Compound; Space group; System; Functional; Result
CaAu2Zn5; Immm; -; r²SCAN; density of states within about 0.2 eV of the Fermi level 0.363 states/eV per atom
BaAgZn2(11-20) surface; R-3m; thickness t = 4.5 Å; r²SCAN; density of states within about 0.2 eV of the Fermi level 0.680 states/eV per atom
FeCo2Pt(1 0 0) surface; I-4m2; thickness t = 7.2 Å; HSE06; "density of states within about 0.2 eV of the Fermi level 0.287 states/eV per atom; spin polarisation near the Fermi level -29.08 %; largest spin moment on one atom 3.484 μB"
CaMnFeGe2; I-4m2; -; r²SCAN; "density of states within about 0.2 eV of the Fermi level 0.425 states/eV per atom; spin polarisation near the Fermi level -1.81 %; largest spin moment on one atom 2.854 μB"